1. GaCl3 adsorbed on amorphous InGaZnO4 with 6.9 OH per nm², coverage 0.86 per nm², reacted: split into GaCl2 (on O) and Cl (on Zn), 1 Ga-Cl bond opened: rev-vdW-DF2//r2SCAN+rVV10 (remark: not checked against measurements; one small patch, and a learned potential made the glass; counts from the monomer, though the vapour can be largely dimers; the surface is metastable, as it has a lower form; other products may be lower) ΔE_ads, reactive, from the gas phase (exothermic < 0) -2.14 eV
2. HBr/rutile SnO2(110), hydroxylated (terminal OH: 4.7 nm⁻², bridging OH: 4.7 nm⁻²), coverage 0.78 per nm², reacted: split into Br (unbound) and H (on O), 1 Br-H bond opened: HSE06-D3//r2SCAN+rVV10 (remark: not checked against measurements; depends on the slab's thickness; other products may be lower) ΔE_ads, reactive, from the gas phase (exothermic < 0) -1.00 eV